* InAs(110) (clean surface), surface As atom (bonded to H and 3 In; 0.4 Å below the adsorbate-free surface's top heavy atom) beside the adsorbed product of the step H2O → OH* + H* (H2O dissociates at a bond to H), surface coverage 0.64 nm⁻²: HSE06 ΔSCF on r2SCAN+rVV10 geometries (remark: its lab check passed, but had no case like this; its calibration, in a metal, may not carry over; the product may have lower forms) core-level As 3d5/2 binding energy (from the vacuum level of the adsorbate-free surface, calibrated to one measured line) 45.98 eV
* bare GaAs(110), surface As atom (bonded to 3 Ga, and to Sn of the adsorbate; 0.4 Å below the adsorbate-free surface's top heavy atom) beside intact adsorbed Sn(NMe2)4, coverage 0.74 per nm²: PBEsol ΔSCF on r2SCAN+rVV10 geometries (remark: its lab check passed, but had no case like this; partly dissociated, with a bond stretched by over 18%; its calibration, in a metal, may not carry over) core-level As 3d5/2 binding energy (from the vacuum level of the adsorbate-free surface, calibrated to one measured line) 45.70 eV